rMS-RPBEl run on BaSnBi₂, slab model of the (001) surface, ≈9-Å-thick layer, indices in the ordered crystal's lattice basis finished: E_vac − EF = 3.69 eV
PBEsol run on rhombohedral La₈GeTe₄S₃ [R3̄m, No. 166], neutral S-site vacancy, 32-atom host supercell finished: density of electronic states g(E) within roughly 0.4 eV on either side of the Fermi level = 0.553 states/eV per atom
r2SCAN run on TiGa2Al3 [P-4m2] finished: density of electronic states g(E) within roughly 0.4 eV on either side of the Fermi level = 0.421 states/eV per atom
PBEsol run on orthorhombic HfTi₂SiO₈ [Imm2, No. 44] finished: heat of formation = -3.05 eV/atom
r²SCAN+SOC run on tetragonal Sr₂Pd₄GeAs₃ [P4̄m2, No. 115], neutral As-site vacancy (4-fold site), 30-atom host supercell finished: density of electronic states g(E) within roughly 0.4 eV on either side of the Fermi level = 0.512 states/eV per atom
r²SCAN+SOC run on (112̄0)-oriented rhombohedral CaPtAl₂ surface [R3m, No. 160], thickness t = 8.6 Å finished: density of electronic states g(E) within roughly 0.2 eV on either side of the Fermi level = 0.443 states/eV per atom
optB88-vdW run on cubic CaSiO₃ perovskite, Rh incorporated on the Ca sublattice, 1-in-8 replacement finished: computed largest gap near EF = 2.525 eV, computed electronic gap between occupied and empty levels = 0.523 eV
PBEsol run on monoclinic CaMoO₄ [C2/m, No. 12], Bi incorporated on the Ca sublattice (site 1 of 2), 1-in-4 replacement finished: total spin moment per cell = 1 Bohr magnetons, maximum site-projected spin moment = 0.170 Bohr magnetons
LDA run on cubic Ba₂WAlO₆ [Fm3̄m, No. 225], Zn incorporated on the Al sublattice, 1-in-4 replacement finished: density of electronic states g(E) within roughly 0.4 eV on either side of the Fermi level = 0.398 states/eV per atom
PET-MAD-S 1.6 (machine-learned potential) run on rhombohedral Sr₂Ir₃Rh [R3̄m, No. 166] finished: average volume per atom = 19.0 Å³ per atom
MACE-MPA-0 (machine-learned potential) run on monoclinic HgGePAs [Cc, No. 9] finished: heat of formation = 0.05 eV/atom
SevenNet-l3i5 (machine-learned potential) run on orthorhombic VAl₂ [Fddd, No. 70], Zn incorporated on the Al sublattice (next to 8 Al and 4 V), 1-in-32 replacement finished: ΔE_sub = 0.06 eV